Simulation summary

Within r²SCAN, TmCr<sub>2</sub>Si<sub>2</sub> (I4/mmm, tetragonal) is found to have a wavelength at the reflectance minimum of 460 nm and a reflectivity at the dip of 40 %. Within r²SCAN, Sr<sub>2</sub>MgCu<sub>3</sub>As<sub>4</sub> (P-4m2, tetragonal) is found to have a wavelength at the reflectance minimum of 650 nm and a reflectivity at the dip of 29 %.